{"formula": "an In dangling bond (backed by two P and one O) near the interface of HfO2 on In-terminated InP(001)", "case": "0.9 Å into the InP from interface 2, the lower cation-terminated (001) face of InP against HfO2, total charge +1, reaction: In-H + H in a bond of the channel → bare In + H2", "xc": "HISS", "remark": "one path at one site in one model; the bonds that change differ from those named; not checked against measurements", "ETS relative to isolated DB⁰ + H2(g) + h⁺ at the InP VBM [eV]": -0.46}